First-principles data

1. polar orthorhombic hafnia (100) surface [Pca21], 10.4 Å slab: PET-OMAD-S+D3(BJ) (machine-learned potential) specific surface energy 1.97 J m⁻²
2. Heusler MnCo2Si (110) surface [Fm-3m], 3.9 Å slab: MACE-MPA-0 (machine-learned potential) specific surface energy 1.82 J m⁻²
3. SnInAu (0001) surface [R-3m], 15.3 Å slab: DFT (r2SCAN) specific surface energy 0.41 J m⁻²
4. Ge2SbGaTe5 [P3m1], neutral antisite germanium on the antimony sublattice (Ge_Sb), supercell of 36 atoms: DFT (LDA) mean density of states in a window of roughly ±0.4 eV centred on EF 0.361 states/eV per atom
5. Mo3WS6Se2 [P-6m2], neutral vacancy on the molybdenum sublattice (V_Mo) (site 1 of 2), relative to the pure elements, supercell of 36 atoms: PET-OMat-S+D3(BJ) (machine-learned potential) E_form 6.26 eV
6. GeSb2S2Te2 [R3m]: rev-vdW-DF2 a 4.087 angstrom, c 39.18 angstrom, crystallographic density Dx 5.585 g cm⁻³, mean nearest-neighbour distance 2.837 angstrom, average interlayer spacing 13.06 angstrom
7. In4GaBi5 [I-4m2], (100) surface, 4.8 Å film: PET-OMat-S (machine-learned potential) specific surface energy 0.22 J m⁻²
8. Hf2TeSe3, sheet: DFT-PBE (remark: doubtful: differences from other cells or methods may come from unequal k-meshes, smearings or other settings) mean in-plane stiffness (2D Young's modulus) 57.23 N/m
9. ZrSi2 (zirconium disilicide), (110) film, slab thickness of about 7 Å: DFT (r2SCAN) (remark: doubtful) mean density of states in a window of roughly ±0.2 eV centred on EF 0.349 states/eV per atom
10. L12 Fe3Al (111) surface, 4.2 Å slab: DFT-PBEsol WF 4.92 eV
11. chalcopyrite copper indium diselenide [I-42d], cadmium incorporated on the indium sublattice (Cd_In), 1 in every 8 substituted: DFT-PBE (remark: doubtful: it includes the strain energy of another functional's geometry) energy of substitution 0.22 eV
12. NiSi [Pmmn], (010) surface, 6.5 Å film: PW91 DOS(EF) 0.328 states/eV per atom
13. ZrHf3C2N2 [Pm], neutral vacancy on the zirconium sublattice (V_Zr), relative to the pure elements, supercell of 32 atoms: PET-OMat-S (machine-learned potential) E_form 4.89 eV
14. NdAu2Si2 [I4/mmm], (100) surface, 4.3 Å film: DFT-PBEsol (remark: not the ground state) net magnetization 0.69 μ_B/atom
15. MoWS3Se [Cm], sheet, 1L: HSE06@PBE calculated bandgap energy 2.35 eV
16. Ti3NbSi3Ge [Pm], neutral antisite germanium on the silicon sublattice (Ge_Si) (site 3 of 3), supercell of 32 atoms: DFT-PBEsol mean outward NN displacement Δr around the defect 0.029 angstrom, maximum change in position of a host atom 0.072 angstrom
17. Mo3W2 (100) surface [C2/m], 6.4 Å slab: DFT-PBEsol WF 4.24 eV
18. SnSi3O8 [Immm]: MACE-MPA-0+D3(BJ) (machine-learned potential) ΔEf -2.54 eV/atom
19. MgCd3Zn2O6 [P3m1], neutral O vacancy (site 4 of 6), 36-atom cell, from the pure elements: DFT (r2SCAN) E_form 3.61 eV
20. PtFe3, (111) film, ~9 Å thick, outermost Fe replaced by Ni: DFT-PBE calculated bandgap energy 0.00 eV
21. NaZnSb (sodium zinc antimonide), (100) film, ~11 Å thick, outermost Na replaced by In: WC WF 4.34 eV
22. Si2CGe [P3m1], (11-20) surface, 8.6 Å film: DFT-PBE WF 4.55 eV
23. CrHf3N4 [P4/mmm]: DFT (r2SCAN) mean density of states in a window of roughly ±0.4 eV centred on EF 0.292 states/eV per atom, degree of spin polarisation around EF 21.77 %, max. atomic spin moment ms 3.111 μB
24. Ge5SSe2Te2 (010) surface [Cm], 8.0 Å slab: HSEsol ionization potential 5.11 eV
25. Mo2Se3Te [P3m1], neutral tellurium interstitial (Te_i), relative to the pure elements, supercell of 24 atoms: PBE+D3(BJ) (remark: doubtful: the cells may differ in a second way, such as a distortion that only some of them made, so their differences needn't come from the stated change) E_form 4.51 eV
26. ScAlO3 (scandium aluminate) [R3c], (11-20) surface, 10.1 Å slab: DFT-PBEsol mean nearest-neighbour distance 1.898 angstrom, slab thickness between the outermost nuclei 9.209 angstrom, smallest interatomic separation 1.809 angstrom
27. Sn2Si4C5Ge [Pm], bismuth incorporated on the tin sublattice (Bi_Sn) (4-fold site), 1 in every 4 substituted: DFT (r2SCAN) a 4.627 angstrom, lattice parameter b 3.190 angstrom, c 10.98 angstrom, doped-site bond distance d_avg, averaged over the 2 nearest neighbours 2.562 angstrom, relative variation of the volume per atom 1.966 %
28. chalcopyrite CuGaSe2 [I-42d], (110) surface, 4.0 Å film: rev-vdW-DF2 calculated bandgap energy 1.79 eV [experimental value: bulk CuGaSe2 (chalcopyrite, I-42d): band gap 1.68 eV (300 K)]
29. rutile VO2 [P42/mnm], (100) surface, 9.2 Å film: DFT-PBE specific surface energy 0.46 J m⁻²
30. NiCo2Si6 (11-20) surface [P-3m1], 7.5 Å slab: DFT (r2SCAN) WF 5.09 eV
31. wurtzite ZnTe [P63mc], (10-10) surface, 11.1 Å film: DFT-PBEsol ionization potential 5.16 eV [experimental value: ZnTe (F-43m): ionisation energy 5.79 eV]
32. B20 AlPt (001) surface [P213], 9.8 Å slab: DFT-PBE specific surface energy 1.40 J m⁻²